First-principles data

Task: estimate the LAK on r2SCAN geometries result for 4H-SiC (P63mc) with Sb on 6.25% of the C sites (3.0×10²¹ cm⁻³) (periodic array of neutral dopants, site beside 4 Si (hexagonal), at the undoped r2SCAN lattice, site symmetry 3m, no spin-orbit coupling) (remark: not checked against measurements; another form is close in energy, and other methods may prefer it; the valence band edge is ill-defined).
Answer: theoretical mean energy of the lowest minority-spin Sb p level in the gap (above the valence band edge) 0.00 eV, theoretical bottom of the lowest minority-spin Sb p level in the gap (above the valence band edge) -0.72 eV, theoretical top of the lowest minority-spin Sb p level in the gap (above the valence band edge) 0.43 eV, filling of the lowest minority-spin Sb p level in the gap 100 % and share on Sb of the lowest minority-spin Sb p level in the gap 37 %